Crystal, Case, Functional, Remark, Average Born effective charge of Zn along the a axis [e], Mean Born charge of zinc in the b direction [e], Site-averaged BEC of Zn along c [e], Average Born effective charge of O along the a axis [e], Mean Born charge of oxygen in the b direction [e], Site-averaged BEC of O along c [e]
"TiO2:Zn,Sb (rutile, 2 Zn_Ti + 4 Sb_Ti in 12 f.u.)", "lowest arrangement found, stress-free, space group Cmmm, the ideal rutile cell's axes a ≤ b", PBEsol on r2SCAN+rVV10 geometries, not checked against measurements, 2.73, 2.73, 2.55, -2.46, -2.46, -2.77